Calculated properties

Task: estimate the RPBE//rev-vdW-DF2 result for the reaction 1/2 [RhCl(CO)2]2(g) + HCHO(g) → Rh(s) + 3 CO(g) + 1/2 H2(g) + HCl(g) (remark: this method missed its lab check, putting depositions too far uphill).
Answer: ΔE_elec of reaction 2.01 eV, Gibbs free energy of reaction at 200 °C and 1 bar partial pressure of each gas -0.22 eV, Gibbs free energy of reaction at 300 °C and 1 bar partial pressure of each gas -0.62 eV and Gibbs free energy of reaction at 400 °C and 1 bar partial pressure of each gas -1.03 eV

Task: estimate the optB88-vdW//rev-vdW-DF2 result for the reaction 2 TiSi(s) + SiH2Cl2(g) → 3/2 TiSi2(s) + 1/2 TiCl4(g) + H2(g) (remark: this method missed its lab check, putting depositions too far uphill).
Answer: ΔE_elec of reaction -0.25 eV, Gibbs free energy of reaction at 200 °C and 1 bar partial pressure of each gas -0.52 eV, Gibbs free energy of reaction at 300 °C and 1 bar partial pressure of each gas -0.57 eV and Gibbs free energy of reaction at 400 °C and 1 bar partial pressure of each gas -0.62 eV

Q: What does rev-vdW-DF2 give for the gas-to-solid reaction forming one MoSi2(s) from MoBr4(g) and 4 SiH3N(CH3)2(g), with 4 HN(CH3)2(g), 2 SiBr2(g) and 4 H2(g) as by-products (remark: this method missed its lab check, putting depositions too far uphill)?
A: The ΔE_elec of reaction is -0.35 eV, the Gibbs free energy of reaction at 200 °C and 1 bar partial pressure of each gas is -3.11 eV, the Gibbs free energy of reaction at 300 °C and 1 bar partial pressure of each gas is -3.69 eV and the Gibbs free energy of reaction at 400 °C and 1 bar partial pressure of each gas is -4.26 eV.

Q: What does RPBE//rev-vdW-DF2 give for the reaction Ru(EtCp)(dmpd)(g) + 22/3 H2(g) → Ru(s) + 16/3 C2H4(g) + 10/3 CH4(g) (dmpd: 2,4-dimethylpentadienyl) (remark: this method missed its lab check, putting depositions too far uphill)?
A: The ΔE_elec of reaction is -3.20 eV, the Gibbs free energy of reaction at 200 °C and 1 bar partial pressure of each gas is -3.71 eV, the Gibbs free energy of reaction at 300 °C and 1 bar partial pressure of each gas is -3.99 eV and the Gibbs free energy of reaction at 400 °C and 1 bar partial pressure of each gas is -4.23 eV.

Q: What does r²SCAN+rVV10//rev-vdW-DF2 give for the reaction Ir(cod)Cp(g) + 35/2 H2(g) → Ir(s) + 13 CH4(g) (cod: 1,5-cyclooctadiene) (remark: this method missed its lab check, putting depositions too far uphill)?
A: The ΔE_elec of reaction is -16.05 eV, the Gibbs free energy of reaction at 200 °C and 1 bar partial pressure of each gas is -11.38 eV, the Gibbs free energy of reaction at 300 °C and 1 bar partial pressure of each gas is -10.94 eV and the Gibbs free energy of reaction at 400 °C and 1 bar partial pressure of each gas is -10.43 eV.

Task: estimate the optB88-vdW//rev-vdW-DF2 result for the reaction 7 Al(CH3CH(CH2)CH3)3(g) + TiCl4(g) → Al3Ti(s) + 4 Al(CH3CH(CH2)CH3)2Cl(g) + 13 CH3C(CH2)CH3(g) + 13/2 H2(g) (remark: this method missed its lab check, putting depositions too far uphill).
Answer: ΔE_elec of reaction 7.98 eV, Gibbs free energy of reaction at 200 °C and 1 bar partial pressure of each gas -4.91 eV, Gibbs free energy of reaction at 300 °C and 1 bar partial pressure of each gas -7.21 eV and Gibbs free energy of reaction at 400 °C and 1 bar partial pressure of each gas -9.51 eV

Task: estimate the rev-vdW-DF2 result for the reaction Co(acac)3(g) + 2 Si2Cl6(g) + 3/2 H2(g) → CoSi(s) + 3 SiCl4(g) + 6 C2H4(g) + 3 CO2(g) (acac: acetylacetonate) (remark: this method missed its lab check, putting depositions too far uphill).
Answer: ΔE_elec of reaction 2.74 eV, Gibbs free energy of reaction at 200 °C and 1 bar partial pressure of each gas -3.18 eV, Gibbs free energy of reaction at 300 °C and 1 bar partial pressure of each gas -4.33 eV and Gibbs free energy of reaction at 400 °C and 1 bar partial pressure of each gas -5.46 eV

Q: What does r²SCAN+rVV10//rev-vdW-DF2 give for the reaction Rh(C2H4)2Cp(g) + 3/2 Al(CH3)2Cl(g) → RhAl(s) + 1/2 AlCl3(g) + CpH(g) + 2 C2H4(g) + 3/2 C2H2(g) + 5/2 H2(g) (remark: this method missed its lab check, putting depositions too far uphill)?
A: The ΔE_elec of reaction is 3.63 eV, the Gibbs free energy of reaction at 200 °C and 1 bar partial pressure of each gas is 0.06 eV, the Gibbs free energy of reaction at 300 °C and 1 bar partial pressure of each gas is -0.56 eV and the Gibbs free energy of reaction at 400 °C and 1 bar partial pressure of each gas is -1.17 eV.

Q: What does optB88-vdW//rev-vdW-DF2 give for the reaction 3/2 [RhCl(CO)2]2(g) + 11/2 SiH4(g) → Rh3Si4(s) + 3/2 SiCl2(g) + 6 CO(g) + 11 H2(g) (remark: this method missed its lab check, putting depositions too far uphill)?
A: The ΔE_elec of reaction is -0.52 eV, the Gibbs free energy of reaction at 200 °C and 1 bar partial pressure of each gas is -7.98 eV, the Gibbs free energy of reaction at 300 °C and 1 bar partial pressure of each gas is -9.37 eV and the Gibbs free energy of reaction at 400 °C and 1 bar partial pressure of each gas is -10.78 eV.

Task: estimate the optB88-vdW//rev-vdW-DF2 result for the reaction 2 MoOF4(g) + 3/2 N2H4(g) → Mo(s) + MoO2F2(g) + 3/2 N2(g) + 6 HF(g) (remark: this method missed its lab check, putting depositions too far uphill).
Answer: ΔE_elec of reaction 2.01 eV, Gibbs free energy of reaction at 200 °C and 1 bar partial pressure of each gas -1.66 eV, Gibbs free energy of reaction at 300 °C and 1 bar partial pressure of each gas -2.35 eV and Gibbs free energy of reaction at 400 °C and 1 bar partial pressure of each gas -3.04 eV

Task: estimate the r²SCAN+rVV10//rev-vdW-DF2 result for the reaction Co(acac)2(g) + 11 H2(g) → Co(s) + 2 CH3CHCH2(g) + 4 CH4(g) + 4 H2O(g) (acac: acetylacetonate) (remark: this method missed its lab check, putting depositions too far uphill).
Answer: ΔE_elec of reaction -6.04 eV, Gibbs free energy of reaction at 200 °C and 1 bar partial pressure of each gas -4.33 eV, Gibbs free energy of reaction at 300 °C and 1 bar partial pressure of each gas -4.30 eV and Gibbs free energy of reaction at 400 °C and 1 bar partial pressure of each gas -4.24 eV

Q: What does optB88-vdW//rev-vdW-DF2 give for the reaction 1/4 Mo(s) + MoO2F2(g) → 3/4 MoO2(s) + 1/2 MoOF4(g) (remark: this method missed its lab check, putting depositions too far uphill)?
A: The ΔE_elec of reaction is -1.39 eV, the Gibbs free energy of reaction at 200 °C and 1 bar partial pressure of each gas is -0.78 eV, the Gibbs free energy of reaction at 300 °C and 1 bar partial pressure of each gas is -0.66 eV and the Gibbs free energy of reaction at 400 °C and 1 bar partial pressure of each gas is -0.55 eV.

Task: estimate the r²SCAN+rVV10//rev-vdW-DF2 result for the reaction HCHO(g) → 1/2 CO2(g) + 1/2 CH4(g) (remark: not checked against measurements).
Answer: ΔE_elec of reaction -1.45 eV, Gibbs free energy of reaction at 200 °C and 1 bar partial pressure of each gas -1.31 eV, Gibbs free energy of reaction at 300 °C and 1 bar partial pressure of each gas -1.29 eV and Gibbs free energy of reaction at 400 °C and 1 bar partial pressure of each gas -1.28 eV

Q: What does rev-vdW-DF2 give for the reaction Co(CH2CHCH2)(CO)3(g) + Al(C2H5)3(g) → CoAl(s) + 9/2 C2H4(g) + 3 CO(g) + H2(g) (remark: this method missed its lab check, putting depositions too far uphill)?
A: The ΔE_elec of reaction is 4.18 eV, the Gibbs free energy of reaction at 200 °C and 1 bar partial pressure of each gas is -0.57 eV, the Gibbs free energy of reaction at 300 °C and 1 bar partial pressure of each gas is -1.45 eV and the Gibbs free energy of reaction at 400 °C and 1 bar partial pressure of each gas is -2.31 eV.

Q: What does optB88-vdW//rev-vdW-DF2 give for the reaction 14/3 Rh(s) + B2H6(g) → 2/3 Rh7B3(s) + 3 H2(g) (remark: not checked against measurements)?
A: The ΔE_elec of reaction is -1.39 eV, the Gibbs free energy of reaction at 200 °C and 1 bar partial pressure of each gas is -2.88 eV, the Gibbs free energy of reaction at 300 °C and 1 bar partial pressure of each gas is -3.12 eV and the Gibbs free energy of reaction at 400 °C and 1 bar partial pressure of each gas is -3.36 eV.

Task: estimate the r²SCAN+rVV10//rev-vdW-DF2 result for the reaction Ti(N(CH3)2)2Cl2(g) + 3/2 Si2H6(g) → TiSi2(s) + 2 CH3NCH2(g) + SiCl2(g) + 11/2 H2(g) (remark: this method missed its lab check, putting depositions too far uphill).
Answer: ΔE_elec of reaction 4.53 eV, Gibbs free energy of reaction at 200 °C and 1 bar partial pressure of each gas 0.56 eV, Gibbs free energy of reaction at 300 °C and 1 bar partial pressure of each gas -0.15 eV and Gibbs free energy of reaction at 400 °C and 1 bar partial pressure of each gas -0.86 eV

Task: estimate the r²SCAN+rVV10//rev-vdW-DF2 result for the reaction 3/2 RhSi(s) + SiH2Cl2(g) → 1/2 Rh3Si4(s) + 1/2 SiCl4(g) + H2(g) (remark: not checked against measurements).
Answer: ΔE_elec of reaction -0.13 eV, Gibbs free energy of reaction at 200 °C and 1 bar partial pressure of each gas -0.31 eV, Gibbs free energy of reaction at 300 °C and 1 bar partial pressure of each gas -0.34 eV and Gibbs free energy of reaction at 400 °C and 1 bar partial pressure of each gas -0.37 eV

Q: What does r²SCAN+rVV10//rev-vdW-DF2 give for the reaction Ni(Me-amd)2(g) → Ni(s) + 2 CH3NCCH2(g) + 2 HCN(g) + 3 H2(g) (Me-amd: N,N'-dimethylacetamidinate) (remark: this method missed its lab check, putting depositions too far uphill)?
A: The ΔE_elec of reaction is 6.86 eV, the Gibbs free energy of reaction at 200 °C and 1 bar partial pressure of each gas is 1.74 eV, the Gibbs free energy of reaction at 300 °C and 1 bar partial pressure of each gas is 0.87 eV and the Gibbs free energy of reaction at 400 °C and 1 bar partial pressure of each gas is -0.01 eV.

Task: estimate the RPBE//rev-vdW-DF2 result for the reaction Co(acac)3(g) + 2/3 Si3H8(g) → CoSi2(s) + 2 CH3CCH(g) + 3 CH2CO(g) + 3 CO(g) + 37/6 H2(g) (acac: acetylacetonate) (remark: this method missed its lab check, putting depositions too far uphill).
Answer: ΔE_elec of reaction 9.41 eV, Gibbs free energy of reaction at 200 °C and 1 bar partial pressure of each gas -0.95 eV, Gibbs free energy of reaction at 300 °C and 1 bar partial pressure of each gas -2.78 eV and Gibbs free energy of reaction at 400 °C and 1 bar partial pressure of each gas -4.61 eV

Q: What does rev-vdW-DF2 give for the reaction NbCl5(g) + 2 SiCl4(g) + 13/2 H2(g) → NbSi2(s) + 13 HCl(g) (remark: this method missed its lab check, putting depositions too far uphill)?
A: The ΔE_elec of reaction is 7.81 eV, the Gibbs free energy of reaction at 200 °C and 1 bar partial pressure of each gas is 5.20 eV, the Gibbs free energy of reaction at 300 °C and 1 bar partial pressure of each gas is 4.65 eV and the Gibbs free energy of reaction at 400 °C and 1 bar partial pressure of each gas is 4.11 eV.

Task: estimate the RPBE//rev-vdW-DF2 result for the reaction 10/13 Al3Ta(s) + Ta(CH3)3Cl2(g) → 0.4103 Al4C3(s) + 23/13 TaC(s) + 1/3 [AlCl3]2(g) + 9/2 H2(g) (remark: this method missed its lab check, putting depositions too far uphill).
Answer: ΔE_elec of reaction -0.74 eV, Gibbs free energy of reaction at 200 °C and 1 bar partial pressure of each gas -3.33 eV, Gibbs free energy of reaction at 300 °C and 1 bar partial pressure of each gas -3.70 eV and Gibbs free energy of reaction at 400 °C and 1 bar partial pressure of each gas -4.07 eV

Q: What does optB88-vdW//rev-vdW-DF2 give for the reaction Ir(EtCp)(cod)(g) + AlH(CH3)2(g) → IrAl(s) + 17/7 cyclo[C(CCH2)CHCHCHCH](g) + 47/7 H2(g) (cod: 1,5-cyclooctadiene) (remark: this method missed its lab check, putting depositions too far uphill)?
A: The ΔE_elec of reaction is 5.62 eV, the Gibbs free energy of reaction at 200 °C and 1 bar partial pressure of each gas is -0.30 eV, the Gibbs free energy of reaction at 300 °C and 1 bar partial pressure of each gas is -1.26 eV and the Gibbs free energy of reaction at 400 °C and 1 bar partial pressure of each gas is -2.23 eV.

Q: What does RPBE//rev-vdW-DF2 give for the reaction RhH(PF3)4(g) + SiHCl3(g) + 1/2 H2(g) → RhSi(s) + 4 PF3(g) + 3 HCl(g) (remark: this method missed its lab check, putting depositions too far uphill)?
A: The ΔE_elec of reaction is 2.10 eV, the Gibbs free energy of reaction at 200 °C and 1 bar partial pressure of each gas is -1.37 eV, the Gibbs free energy of reaction at 300 °C and 1 bar partial pressure of each gas is -2.04 eV and the Gibbs free energy of reaction at 400 °C and 1 bar partial pressure of each gas is -2.69 eV.

Task: estimate the optB88-vdW//rev-vdW-DF2 result for the reaction 2 Ni(CH2CHCH2)Cp(g) + SiH2Cl2(g) → Ni2Si(s) + 2 CpH(g) + 2 CH2CCH2(g) + 2 HCl(g) (remark: this method missed its lab check, putting depositions too far uphill).
Answer: ΔE_elec of reaction 1.69 eV, Gibbs free energy of reaction at 200 °C and 1 bar partial pressure of each gas -0.66 eV, Gibbs free energy of reaction at 300 °C and 1 bar partial pressure of each gas -1.11 eV and Gibbs free energy of reaction at 400 °C and 1 bar partial pressure of each gas -1.55 eV

Task: estimate the r²SCAN+rVV10//rev-vdW-DF2 result for the reaction 3 Ir(EtCp)(cod)(g) + 10 SiH3Cl(g) → Ir3Si5(s) + 3 cyclo[C(CHCH3)CHCHCHCH](g) + 3 CHCCCH(g) + 5 SiCl2(g) + 6 C2H2(g) + 51/2 H2(g) (cod: 1,5-cyclooctadiene) (remark: this method missed its lab check, putting depositions too far uphill).
Answer: ΔE_elec of reaction 37.02 eV, Gibbs free energy of reaction at 200 °C and 1 bar partial pressure of each gas 12.74 eV, Gibbs free energy of reaction at 300 °C and 1 bar partial pressure of each gas 8.51 eV and Gibbs free energy of reaction at 400 °C and 1 bar partial pressure of each gas 4.21 eV

Q: What does rev-vdW-DF2 give for the reaction Ru(CO)5(g) + 2 [Al(CH3)2Cl]2(g) → RuAl2(s) + 2 Al(CH3)Cl2(g) + 5 CO(g) + 6 CH3(g) (remark: this method missed its lab check, putting depositions too far uphill)?
A: The ΔE_elec of reaction is 15.04 eV, the Gibbs free energy of reaction at 200 °C and 1 bar partial pressure of each gas is 7.30 eV, the Gibbs free energy of reaction at 300 °C and 1 bar partial pressure of each gas is 5.88 eV and the Gibbs free energy of reaction at 400 °C and 1 bar partial pressure of each gas is 4.48 eV.

Task: estimate the rev-vdW-DF2 result for the reaction Pt(acac)2(g) + H2(g) → Pt(s) + 2 CH3C(O)CHCCH2(g) + 2 H2O(g) (acac: acetylacetonate) (remark: this method missed its lab check, putting depositions too far uphill).
Answer: ΔE_elec of reaction 2.29 eV, Gibbs free energy of reaction at 200 °C and 1 bar partial pressure of each gas 0.20 eV, Gibbs free energy of reaction at 300 °C and 1 bar partial pressure of each gas -0.22 eV and Gibbs free energy of reaction at 400 °C and 1 bar partial pressure of each gas -0.63 eV

Q: What does optB88-vdW//rev-vdW-DF2 give for the reaction 1/2 NiSi(s) + Si2Cl6(g) → 1/2 NiSi2(s) + 3/2 SiCl4(g) (remark: not checked against measurements)?
A: The ΔE_elec of reaction is -0.01 eV, the Gibbs free energy of reaction at 200 °C and 1 bar partial pressure of each gas is -0.28 eV, the Gibbs free energy of reaction at 300 °C and 1 bar partial pressure of each gas is -0.33 eV and the Gibbs free energy of reaction at 400 °C and 1 bar partial pressure of each gas is -0.38 eV.

Q: What does optB88-vdW//rev-vdW-DF2 give for the reaction Ni(iPr-dad)2(g) + Si2H6(g) → NiSi2(s) + 4 CH3C(CH2)NH2(g) + 2 C2H4(g) + H2(g) (iPr-dad: 1,4-diisopropyl-1,4-diazabutadiene) (remark: this method missed its lab check, putting depositions too far uphill)?
A: The ΔE_elec of reaction is 0.85 eV, the Gibbs free energy of reaction at 200 °C and 1 bar partial pressure of each gas is -3.22 eV, the Gibbs free energy of reaction at 300 °C and 1 bar partial pressure of each gas is -4.06 eV and the Gibbs free energy of reaction at 400 °C and 1 bar partial pressure of each gas is -4.89 eV.

Task: estimate the RPBE//rev-vdW-DF2 result for the reaction Ni(tmeda)Cl2(g) + Si2H6(g) → NiSi(s) + tmeda(g) + SiCl2(g) + 3 H2(g) (tmeda: tetramethylethylenediamine) (remark: this method missed its lab check, putting depositions too far uphill).
Answer: ΔE_elec of reaction -0.82 eV, Gibbs free energy of reaction at 200 °C and 1 bar partial pressure of each gas -2.96 eV, Gibbs free energy of reaction at 300 °C and 1 bar partial pressure of each gas -3.35 eV and Gibbs free energy of reaction at 400 °C and 1 bar partial pressure of each gas -3.74 eV

Task: estimate the rev-vdW-DF2 result for the reaction 5 MoF6(g) + 13 SiH3CH3(g) → Mo5Si3(s) + 10 SiF3CH3(g) + 39/2 H2(g) + 3 CH3(g) (remark: this method missed its lab check, putting depositions too far uphill).
Answer: ΔE_elec of reaction -30.90 eV, Gibbs free energy of reaction at 200 °C and 1 bar partial pressure of each gas -39.36 eV, Gibbs free energy of reaction at 300 °C and 1 bar partial pressure of each gas -40.94 eV and Gibbs free energy of reaction at 400 °C and 1 bar partial pressure of each gas -42.55 eV

Q: What does RPBE//rev-vdW-DF2 give for the gas-to-solid reaction forming one WSi2(s) from W(CH3)6(g) and 4 SiH3Cl(g), with 2 SiCl2(g), 6 H2(g) and 6 CH3(g) as by-products (remark: this method missed its lab check, putting depositions too far uphill)?
A: The ΔE_elec of reaction is 8.06 eV, the Gibbs free energy of reaction at 200 °C and 1 bar partial pressure of each gas is 1.35 eV, the Gibbs free energy of reaction at 300 °C and 1 bar partial pressure of each gas is 0.13 eV and the Gibbs free energy of reaction at 400 °C and 1 bar partial pressure of each gas is -1.08 eV.